orthorhombic AlCuF$_5$ (Immm)
functional: r²SCAN
reflectance (589 nm): 4.186 %
n at 589 nm: 1.512
extinction coefficient at 589 nm: 0.043
n at 193 nm: 1.418
extinction coefficient at 193 nm: 0.165

trigonal CuMg$_2$ (P$\bar{3}$m1), with the lattice vectors of Al$_2$Cu
functional: MS1
N(E) within ~0.2 eV of E$_F$: 0.316 states/eV per atom

Y4CoNi3Ga8 (Cm)
functional: PBEsol
calculated E$_g$: 0.00 eV

orthorhombic Au$_5$Mn (Pmmn), spin-restricted
functional: r²SCAN
lattice constant a: 3.625 Å
cell length b: 8.712 Å
unit-cell parameter c: 6.317 Å
mass per unit volume: 17.31 g/cc
nearest-neighbor distance averaged over all atoms: 2.747 Å